First-principles data

We ran r²SCAN on interstitial B (B(i)) diffusion in rhodium (Fm-3m, no. 225) (highest-energy TS for 3D migration, B neighbors: 4 Rh) (remark: rough, from a coarse k-mesh) and found that its relaxation volume is 12.3 Å³.